## Cu3Ge4As7 (R3)
a learned potential, Reuss's bound at 300 K, on a structure that the potential relaxed and DFT didn't results
bulk modulus in the Reuss approximation at 300 K computed with a machine-learned force field: 76 GPa

## LiV3Os4 (Im-3m)
DFT (r2SCAN) results
E_form: -0.23 eV per atom